Computed values

When the reaction Si-C + H2 → Si-H + H-C of one molecule with one Si-C bond in amorphous Si40C44H60 (SiC:H, [H] = 42 at.%) (single typical site: bond length 1.88 Å, Si under attack with 1 H and 3 C neighbors, departing C with 2 H and 2 Si neighbors at 108°, 111° and 112° to the bond) is calculated with transition-state theory on r2SCAN+rVV10 (remark: not checked against measurements; the glass is a bond-switching model; other bonds change too; no tunnelling or back reaction), the common logarithm of the preexponential factor A in s⁻¹ (T = 900 °C, zero-point contribution included) is 11.8. When the reaction Si-H + H2O → Si-OH + H2 of one molecule with one Si-H bond in hydrogenated amorphous silicon nitride (SiN:H) with 20% H (modelled as Si44N62H26) (at one 1.48 Å bond picked as typical, with the attacked Si bonded to H at 1.48, N at 1.73, N at 1.74 and N at 1.81 Å, and the leaving H to 1 Si) is calculated with transition-state theory on r2SCAN+rVV10 (remark: not checked against measurements; the glass is a bond-switching model; no tunnelling or back reaction), the common logarithm of the preexponential factor A in s⁻¹ (T = 25 °C, zero-point contribution included) is 13.9, the log10 of the first-order rate constant in s⁻¹ at 400 °C for a molecule adjacent to the bond is -4.3, the log₁₀ k_eff (effective rate per bond in s⁻¹, equilibrium with 1 bar gas, 400 °C) is -7.5, the common logarithm of the preexponential factor A in s⁻¹ (T = 400 °C, zero-point contribution included) is 13.2, the log10 of the first-order rate constant in s⁻¹ at 900 °C for a molecule adjacent to the bond is 3.0 and the log₁₀ k_eff (effective rate per bond in s⁻¹, equilibrium with 1 bar gas, 900 °C) is -2.1. We ran transition-state theory on r2SCAN+rVV10 on the reaction Si-O + HCl → Si-Cl + H-O of one molecule with one Si-O bond in FSG dielectric (SiOF) with [F] = 7 at.% (Si36F8O68) (single 1.63 Å bond picked for low TS energy, attacked Si 4-fold coordinated by O, leaving O 2-fold coordinated by Si, bond angle at that O 132°) (remark: not checked against measurements; the glass is a bond-switching model; the highest of 2 saddles; rough, as the saddle's unstable mode wasn't resolved; no tunnelling or back reaction) and found that its common logarithm of the preexponential factor A in s⁻¹ (T = 900 °C, zero-point contribution included) is 10.4. When the reaction Si-CH3 + HCl → Si-Cl + CH4 of one molecule with one Si-CH3 bond in porous low-k organosilicate glass (SiCOH) with two methyl groups per three Si atoms (simulated as Si27C18O45H54) (at one 1.84 Å bond picked for a low transition state, with the attacked Si bonded to O at 1.61, O at 1.63, O at 1.63 and C at 1.84 Å, and the leaving C to 3 H and 1 Si at angles of 111°, 111° and 112° to the bond) is calculated with transition-state theory on r2SCAN+rVV10 (remark: not checked against measurements; the glass is a bond-switching model; no tunnelling or back reaction), the common logarithm of the preexponential factor A in s⁻¹ (T = 900 °C, zero-point contribution included) is 11.8. We ran transition-state theory on r2SCAN+rVV10 on the reaction Si-CH3 + CH3OH → Si-OCH3 + CH4 of one molecule with one Si-CH3 bond in amorphous hydrogenated silicon carbonitride (a-SiCN:H) containing 39 at.% hydrogen (Si36N22C28H54 model) (at one 1.86 Å Si–C linkage selected for a low-energy saddle point, target Si bonded to 2 N and 2 C, leaving C to 3 H and 1 Si, with Si–C–X angles of 110°, 111° and 112°) (remark: not checked against measurements; the glass is a bond-switching model; no tunnelling or back reaction) and found that its common logarithm of the preexponential factor A in s⁻¹ (T = 25 °C, zero-point contribution included) is 13.7, its log10 of the first-order rate constant in s⁻¹ at 400 °C for a molecule adjacent to the bond is 0.0, its log₁₀ k_eff (effective rate per bond in s⁻¹, equilibrium with 1 bar gas, 400 °C) is -4.7, its common logarithm of the preexponential factor A in s⁻¹ (T = 400 °C, zero-point contribution included) is 12.7, its log10 of the first-order rate constant in s⁻¹ at 900 °C for a molecule adjacent to the bond is 5.1 and its log₁₀ k_eff (effective rate per bond in s⁻¹, equilibrium with 1 bar gas, 900 °C) is -0.7. We ran transition-state theory on r2SCAN+rVV10 on the reaction Si-Si + HF → Si-F + H-Si of one molecule with one Si-Si bond in glassy SiO_x at x = 1.5 (Si44O66 structural model) (at one 2.34 Å bond picked as typical, with the attacked Si bonded to 2 O and 2 Si, and the leaving Si to 4 Si at angles of 96°, 97° and 104° to the bond) (remark: not checked against measurements; the glass is a bond-switching model; other bonds change too; no tunnelling or back reaction) and found that its common logarithm of the preexponential factor A in s⁻¹ (T = 25 °C, zero-point contribution included) is 15.3, its log10 of the first-order rate constant in s⁻¹ at 400 °C for a molecule adjacent to the bond is 4.2, its log₁₀ k_eff (effective rate per bond in s⁻¹, equilibrium with 1 bar gas, 400 °C) is -2.9, its common logarithm of the preexponential factor A in s⁻¹ (T = 400 °C, zero-point contribution included) is 14.3, its log10 of the first-order rate constant in s⁻¹ at 900 °C for a molecule adjacent to the bond is 8.3 and its log₁₀ k_eff (effective rate per bond in s⁻¹, equilibrium with 1 bar gas, 900 °C) is 1.0. When the reaction Si-O + H2O → Si-OH + H-O of one molecule with one Si-O bond in organosilicate glass (SiCOH) with 25% of its bridges as Si-CH2-Si (Si32C16O48H32 model) (site selected as typical, Si–O distance 1.64 Å, first shell of 2 O and 2 C for the attacked Si and 2 Si for the leaving O, Si–O–Si = 131°) is calculated with transition-state theory on r2SCAN+rVV10 (remark: not checked against measurements; the glass is a bond-switching model; the highest of 2 saddles; rough, as the saddle's unstable mode wasn't resolved; no tunnelling or back reaction), the common logarithm of the preexponential factor A in s⁻¹ (T = 900 °C, zero-point contribution included) is 12.2. We ran transition-state theory on r2SCAN+rVV10 on the reaction Si-O + HF → Si-F + H-O of one molecule with one Si-O bond in Al2SiO5 glass (at one 1.57 Å bond between the attacked Si (bonded to 4 O) and the leaving O (bonded to 1 Si and 1 Al, bond angle 121°), selected for its low transition state) (remark: not checked against measurements; a learned potential made the glass; other bonds change too; rough, as the saddle's unstable mode wasn't resolved; the attacked bond doesn't fully break; no tunnelling or back reaction) and found that its common logarithm of the preexponential factor A in s⁻¹ (T = 25 °C, zero-point contribution included) is 13.2, its common logarithm of the preexponential factor A in s⁻¹ (T = 400 °C, zero-point contribution included) is 12.7 and its common logarithm of the preexponential factor A in s⁻¹ (T = 900 °C, zero-point contribution included) is 12.6. We ran transition-state theory on r2SCAN+rVV10 on the reaction Si-O + NH3 → Si-NH2 + H-O of one molecule with one Si-O bond in Si2N2O glass (site selected as typical, Si–O distance 1.61 Å, first shell of 3 O and 1 N for the attacked Si and 2 Si for the leaving O, Si–O–Si = 122°) (remark: not checked against measurements; a learned potential made the glass; other bonds change too; includes the molecule's move from another atom, where it may react more easily; the attacked bond doesn't fully break; no tunnelling or back reaction) and found that its common logarithm of the preexponential factor A in s⁻¹ (T = 25 °C, zero-point contribution included) is 15.2, its log10 of the first-order rate constant in s⁻¹ at 400 °C for a molecule adjacent to the bond is -6.7, its common logarithm of the preexponential factor A in s⁻¹ (T = 400 °C, zero-point contribution included) is 14.2, its log10 of the first-order rate constant in s⁻¹ at 900 °C for a molecule adjacent to the bond is 1.9 and its common logarithm of the preexponential factor A in s⁻¹ (T = 900 °C, zero-point contribution included) is 13.9. We ran transition-state theory on r2SCAN+rVV10 on the reaction Si-CH3 + NH3 → Si-NH2 + CH4 of one molecule with one Si-CH3 bond in organosilica glass (SiCOH) with equimolar CH3 and Si (model composition Si22C22O33H66) (at one 1.84 Å Si–C linkage selected for a low-energy saddle point, target Si bonded to 3 O and 1 C, leaving C to 3 H and 1 Si, with Si–C–X angles of 111°, 111° and 112°) (remark: not checked against measurements; the glass is a bond-switching model; no tunnelling or back reaction) and found that its common logarithm of the preexponential factor A in s⁻¹ (T = 900 °C, zero-point contribution included) is 12.3. We ran transition-state theory on r2SCAN+rVV10 on the reaction Si-O + HF → Si-F + H-O of one molecule with one Si-O bond in non-crystalline silicon oxycarbide containing 9 atom % C but no H (simulation cell Si42C10O64) (single 1.67 Å bond picked for low TS energy, attacked Si 4-fold coordinated by O, leaving O 2-fold coordinated by Si, bond angle at that O 133°) (remark: not checked against measurements; the glass is a bond-switching model; no tunnelling or back reaction) and found that its common logarithm of the preexponential factor A in s⁻¹ (T = 900 °C, zero-point contribution included) is 12.1. When the reaction Si-O + H2 → Si-H + H-O of one molecule with one Si-O bond in phosphosilicate glass with one P to eight Si (modelled as Si32P4O74) (at one 1.63 Å bond picked for a low product, with the attacked Si bonded to 4 O, and the leaving O to 2 Si at an angle of 156° to the bond) is calculated with transition-state theory on r2SCAN+rVV10 (remark: not checked against measurements; the glass is a bond-switching model; no tunnelling or back reaction), the common logarithm of the preexponential factor A in s⁻¹ (T = 900 °C, zero-point contribution included) is 12.4.